amorphous InGaZnO4, Zn atom (bonded to 4 O; 3.51 Å from the defect) at interstitial H (charge -1; as a hydroxyl; nearest metals Ga at 2.4 Å, Zn at 2.6 Å, In at 2.8 Å, Ga at 3.1 Å and Zn at 3.3 Å); LAK on r²SCAN geometries (remark: such values missed their lab check; a learned potential made the glass; metals trap two of the electrons, and in HSE06 such forms are almost never as stable as charge +1; includes a lasting rearrangement of the glass); ⁶⁷Zn C_Q: 33.0 MHz